When Li$_{2}$UPuN$_{4}$ (I$\bar{4}$m2) is calculated with r2SCAN meta-GGA, the other spins edge below the valence band top is 0.59 eV and the other spins edge above the conduction band bottom is 0.32 eV.